## tetragonal GaAl3Rb4O8 (P-4m2)
PBE results
remark: doubtful: it includes the strain energy of another functional's geometry
E_mix (ref. RbAlO2 and RbGaO2, both Fd-3m): 0.011 meV atom⁻¹